Calculated properties

We ran PBEsol on monoclinic Ti2CuAl3 [Cm, #8] (under biaxial strain of +1.5% in the (010) plane) and found that its density of states within about 0.2 eV of the Fermi level is 0.750 states/eV per atom.
When monoclinic GaVC2 [Cm, #8] (under biaxial strain of +3% in the (001) plane) is calculated with PBEsol (remark: doubtful), the hole mass (harmonic mean over directions) is 1.428 m_e.
In the lab, Ru2FeSn (Fm-3m) shows a saturation moment per atom of 0.825 μB (Heusler, 77 K, in a field of 7 kOe). When cubic Ru2FeSn [Fm-3m, #225] is calculated with PBEsol, the net magnetic moment is 1.02 μB/atom.
We ran PET-OMAD-S (machine-learned potential) on MgZn3O4 [P3m1] (+4.5% uniaxial strain along [0001]) and found that its volume is 12.0 Å³/atom.
When rhombohedral Cs2O [R-3m, #166] (-1.5% [1-100] uniaxial strain) is calculated with PBE, the energy relative to the unstrained cell is 0.526 meV/atom and the uniaxial stress, positive in tension is -0.252 GPa.
When tetragonal Au2Ag3Zn3 [P4mm, #99] is calculated with PBEsol, the formation energy is -0.12 eV/atom.
In the lab, Fe (γ, Fm-3m) shows an ordered moment of 0.7 μB (for Fe, neutron diffraction). We ran PBE on Fe [I4/mmm] and found that its density of states within about 0.4 eV of the Fermi level is 1.259 states/eV per atom and its largest spin moment on one atom is 1.545 μB.
When orthorhombic ordered Hf0.25Ti0.75Si [Pmn2_1, #31] (Pmn21 ordering, 20% unlike pairs) is calculated with LAK (remark: doubtful: it includes the strain energy of another functional's geometry), the energy relative to the P21/m order with 30% unlike pairs is -6.706 meV/atom.
When hexagonal TiMo2ReTe8 [P-6m2, #187] (under 4 GPa pressure) is calculated with LDA, the density of states within about 0.4 eV of the Fermi level is 0.473 states/eV per atom.
When PdCoSi [P-62m] is calculated with PET-OMat-S (machine-learned potential), the lowest optical phonon at the zone centre (negative if imaginary) is 104.5 cm⁻¹.
When tetragonal Y2ScInN4 [I4/mmm, #139] (under biaxial strain of -1% in the (110) plane) is calculated with PBE0, the computed smallest direct gap is 2.177 eV.
When BaPbZr2O6 [Cm] (-2.25% biaxial strain in the (100) plane) is calculated with PBEsol, the energy relative to the unstrained cell is 13.45 meV/atom and the mean in-plane stress, positive in tension is -6.638 GPa.